Computed values

Calculations on VPtTe4 (P2/m, No. 10) (at 6 GPa) with rev-vdW-DF2 yield a net magnetic moment μ of 0.26 Bohr magnetons per atom.
With DFT (LDA), we obtain for CaTaCo5Ni5 (Cmm2, No. 35) a net magnetic moment μ of 0.64 Bohr magnetons per atom.